At the r2SCAN, from the Fermi surface level, Zr2BS MAX phase shows a direction-averaged plasma frequency of 4.08 eV.

At the r2SCAN, from the Fermi surface level, HfAu3 (Pmmn) shows a direction-averaged plasma frequency of 4.72 eV.